Simulation summary

## tetragonal cerium nickel silicide (CeNiSi) (No. 109)
the free ion's multiplets results
free-ion μ_eff of the f ion at 300 K: 2.6 Bohr magnetons